Calculated properties

[r2SCAN] Y₆In₂N in Fm3̄m, cubic: N(E) within ~0.2 eV of EF = 0.817 states/eV per atom
[EAM (force field)] Ta₂Mo₉(001) slab in P1̄, triclinic, t_film = 13.6 Å: surface energy γ = 2.72 J/m^2
[r2SCAN] Mg₅Zn₄(100) slab in I4/mmm, tetragonal, t_film = 8.7 Å: vacuum work function = 3.46 eV
[PBEsol] NpSi(001) slab in Cmcm, orthorhombic, t_film = 10.2 Å: vacuum work function = 4.23 eV